r2SCAN+rVV10 gives a (111) slab of Sc3AlO (Pm-3m) a work function Φ of 4.11 eV.